Computed values

DFT (r2SCAN) run on CaCo2P2 (P-3m1) finished: abs. cross section per particle volume (small sphere in water, 400–700 nm) = 23 μm²/μm³, abs. cross section per particle volume (small sphere in water, 700–1350 nm) = 7.0 μm²/μm³
hybrid DFT (HSE06) run on As2Pd7Te (I4/mmm) finished: theoretical band gap including spin-orbit coupling = 0.00 eV